crystal  case  functional  remark  most stable defect charge state with the Fermi energy at the amorphous InGa3Zn2O8 valence-band edge [e]  thermodynamically stable charge state for EF at the a-InGa3Zn2O8 CBM [e]
missing O atom with 2 H atoms added, near the boundary of amorphous Al2O3 on amorphous InGa3Zn2O8  depth in a-InGa3Zn2O8 = 0.8 Å, relative to interface 2  TASK  one site in one model; shallow levels aren't counted; the passivant doesn't stay bonded at the defect  4  2
near-interfacial V_O defect with one N atom added, a-HfO2 on a-InGa3Zn2O8  depth in a-InGa3Zn2O8 = 2.5 Å, relative to interface 1  r2SCAN  one site in one model; shallow levels aren't counted; includes a wider rearrangement of the stack; its depth differs with its charge  4  -1